First-principles data

Within HSE06, trigonal Sc2AlN3 (P-3m1, No. 164) (-1.5% biaxial strain in the (0001) plane, other dimensions held) is found to have a calculated band gap of 1.39 eV.
Within HSE06, orthorhombic Ga5N4As (Imm2, No. 44) is found to have a calculated band gap of 0.00 eV.
tetragonal KMg4Sb3 (P4/mmm, No. 123) was studied in PBEsol, where its calculated band gap equals 0.61 eV.
orthorhombic BiSbO3 (Pna21, No. 33) (+3% uniaxial strain along [100]) was studied in PBE0-1/3, where its calculated band gap equals 4.64 eV.